DFT results

According to vdW-DF, LaScAl₂O₆ in Imm2 (+1.6% equibiaxial strain in (001), other strain components zero) has a calculated band gap Eg of 3.7 eV.
At the HSE06 level, YScGaN3 in Imm2 shows a calculated band gap Eg of 2.0 eV.
At the optPBE-vdW level, Fe₄CoNi₁₅ in P4/mmm shows a calculated band gap Eg of 0.0 eV.
Experimentally, Mg2SnS4 (orthorhombic, Pnma) has a band gap of 2.05 eV (approximate). At the r2SCAN0 level, Mg₂SnS₄ in Cmc2₁ shows a calculated band gap Eg of 2.5 eV.
At the LDA level, ordered LaTa₀.₅Nb₀.₅N₂O in Pm shows a calculated band gap Eg of 1.2 eV.
According to N12-SX, C₁₄H₄S₁₂ in P1̄ ((010) plane strained biaxially by +1.2%) has a calculated band gap Eg of 2.1 eV.
According to HSE06, Co₃RuAg₆Cu₆ in Pm (uniaxial strain ε = -0.5% along [100]) has a calculated band gap Eg of 0.0 eV.
As measured, unstrained ZnO (phase not stated) has a band gap of 3.37 eV (bulk literature value). At the PBEsol+D3 level, ZnO in R3m (-3% equibiaxial strain in (101̄0), other strain components zero) shows a calculated band gap Eg of 0.9 eV.
According to MS-B86bl, LuNiGa₅ in P4/mmm (+4.5% equibiaxial strain in (001), other strain components zero) has a calculated band gap Eg of 0.0 eV.
At the r2SCAN level, Ga₂AlP₃ in Cm (Cm ordering, 44% unlike pairs) shows a calculated band gap Eg of 1.8 eV.
At the HSE06 level, Cu3P2 in P42/nmc shows a calculated band gap Eg of 0.0 eV.
At the HSE06 level, W7Co6 in R-3m (+1.2% biaxial strain in the (10-10) plane) shows a calculated band gap Eg of 0.0 eV.
According to HSE06, Bi2O2Te in I4/mmm (+1% uniaxial strain along [110]) has a calculated band gap Eg of 0.3 eV.
At the HISS level, ordered TaNiAl₀.₅In₀.₅ in P4̄m2 (at the lattice parameters of Ta₂Pt₂AlIn) shows a calculated band gap Eg of 0.4 eV.
At the PBEsol level, Sn₂SeO₅ in P4̄2₁c shows a calculated band gap Eg of 2.5 eV.
At the LAK level, Bi₂Ge₃O₉ in P6₃/m ((112̄0) plane strained biaxially by -2.4%) shows a calculated band gap Eg of 3.8 eV.